formula & system & functional & remark & stable charge across the gap of 4H-SiC [e] \\
\hline
phosphorus in place of silicon close to where SiO2 meets the polar surfaces of the 4H polytype of SiC & 5.8 Å deep in 4H-SiC, interface 1, Si-face (0001) 4H-SiC/SiO2 & HISS & one site in one model; shallow levels aren't counted & 1 \\